Computed values

Task: estimate the DFT-HSE06 result for a thin film exposing the (111) face of Hf2Co6B (film thickness ~9 Å, plane indexed on the ordered lattice, Ni replacing the outermost Co atoms).
Answer: electronic density of states near the Fermi level (within about 0.2 eV) 0.160 states/eV per atom, spin polarization around the Fermi energy 34.32 % and maximum site-projected spin moment 1.322 μ_B

Task: estimate the WC result for the (10-10) surface of Ti3Rh4Au (R-3m) (3.8 Å film).
Answer: electronic density of states near the Fermi level (within about 0.2 eV) 0.786 states/eV per atom

Q: What does mBEEF give for a (110) film of TaNbSi (about 9 Å thick ({112} on the underlying tetragonal axes))?
A: The electronic density of states near the Fermi level (within about 0.2 eV) is 0.682 states/eV per atom.

Q: What does DFT-PBEsol give for rhombohedral InGa4PSb4 (R3m)?
A: The electronic density of states near the Fermi level (within about 0.2 eV) is 0.070 states/eV per atom, the shear modulus (VRH average) is 28.04 GPa, the Young's modulus E in the Hill approximation is 71.44 GPa, the elastic stiffness coefficient c11 is 91.37 GPa, the elastic stiffness coefficient c12 is 35.05 GPa and the elastic stiffness coefficient c13 is 28.90 GPa.

Task: estimate the mBEEF result for a thin film exposing the (101) face of Rh5Al (roughly 11 Å in thickness, a {331} face of the cubic parent, outermost rhodium substituted with iridium).
Answer: electronic density of states near the Fermi level (within about 0.2 eV) 1.081 states/eV per atom

Q: What does DFT-r2SCAN give for the (100) surface of tetragonal Pd6CuAs (I4/mmm) (8.1 Å thick film)?
A: The electronic density of states near the Fermi level (within about 0.2 eV) is 0.709 states/eV per atom.

Q: What does DFT (LDA) give for the (110) surface of Sc2Ag3 (I4/mmm) (7.4 Å film)?
A: The electronic density of states near the Fermi level (within about 0.2 eV) is 1.005 states/eV per atom.

Q: What does DFT-PBEsol give for the (100) surface of tetragonal AgAl (P4/nmm) (4.3 Å thick film) (remark: doubtful)?
A: The electronic density of states near the Fermi level (within about 0.2 eV) is 0.401 states/eV per atom.

Q: What does DFT-HSE06 give for the (010) surface of orthorhombic Ga3NAsSb (Imm2) (5.9 Å thick film) (remark: doubtful: the k-mesh, or the interpolation on it, may be too coarse)?
A: The electronic density of states near the Fermi level (within about 0.2 eV) is 0.148 states/eV per atom.

Q: What does r2SCAN+rVV10 give for the (110) surface of NbNi2Al (P4/mmm) (9.8 Å film)?
A: The electronic density of states near the Fermi level (within about 0.2 eV) is 0.638 states/eV per atom.

Task: estimate the DFT-PBEsol result for a (110) film of ZrPd2In (about 9 Å thick, with Mg for the outermost In).
Answer: electronic density of states near the Fermi level (within about 0.2 eV) 0.681 states/eV per atom

Task: estimate the DFT-r2SCAN result for the (11-20) surface of rhombohedral BaMgAuZn (R3m) (7.0 Å thick film) (remark: doubtful).
Answer: electronic density of states near the Fermi level (within about 0.2 eV) 0.602 states/eV per atom

Task: estimate the DFT (LDA) result for the (0001) surface of Mg4Cu2Zn (R-3m) (14.1 Å film).
Answer: electronic density of states near the Fermi level (within about 0.2 eV) 0.389 states/eV per atom

Task: estimate the DFT (LDA) result for the (001) surface of orthorhombic TaMoSi (Pnma) (8.0 Å thick film).
Answer: electronic density of states near the Fermi level (within about 0.2 eV) 0.745 states/eV per atom

Q: What does DFT-r2SCAN give for a thin film exposing the (101) face of ScZrSe (film thickness ~10 Å, plane indexed on the ordered lattice, Ge replacing the outermost Sc atoms)?
A: The electronic density of states near the Fermi level (within about 0.2 eV) is 0.842 states/eV per atom.

Q: What does DFT-PBEsol give for the (110) surface of tetragonal Y5InSe4 (I4/m) (12.9 Å thick film)?
A: The electronic density of states near the Fermi level (within about 0.2 eV) is 0.369 states/eV per atom.

Q: What does r2SCAN+D3(BJ)+SOC give for LaYPS (R3m)?
A: The electronic density of states near the Fermi level (within about 0.2 eV) is 0.334 states/eV per atom and the average Fermi velocity is 7.075 10⁵ m/s.

Task: estimate the BEEF-vdW result for the (10-10) surface of Ti2N (P-31m) (11.8 Å film).
Answer: electronic density of states near the Fermi level (within about 0.2 eV) 0.814 states/eV per atom

Task: estimate the DFT-r2SCAN result for ScTiP (P4/nmm).
Answer: electronic density of states near the Fermi level (within about 0.2 eV) 0.857 states/eV per atom

Task: estimate the mTASK result for tetragonal UCuBi2 (P4/nmm) (remark: not the ground state).
Answer: electronic density of states near the Fermi level (within about 0.2 eV) 0.992 states/eV per atom, spin polarization around the Fermi energy 77.11 % and maximum site-projected spin moment 2.662 μ_B

Task: estimate the HSE12s result for the (100) surface of tetragonal Zr6PdIn (I4/mmm) (8.8 Å thick film).
Answer: electronic density of states near the Fermi level (within about 0.2 eV) 0.888 states/eV per atom

Task: estimate the DFT-r2SCAN result for the (100) surface of ScFeGe (I4/mmm) (7.8 Å film).
Answer: electronic density of states near the Fermi level (within about 0.2 eV) 0.810 states/eV per atom, spin polarization around the Fermi energy -12.78 % and maximum site-projected spin moment 2.485 μ_B

Q: What does DFT-PBEsol give for the (010) surface of monoclinic Y6Bi3TeSe2 (C2/m) (6.4 Å thick film)?
A: The electronic density of states near the Fermi level (within about 0.2 eV) is 0.464 states/eV per atom.

Q: What does DFT-PBEsol give for tetragonal Hf3ZrC4 (P4/mmm)?
A: The electronic density of states near the Fermi level (within about 0.2 eV) is 0.145 states/eV per atom.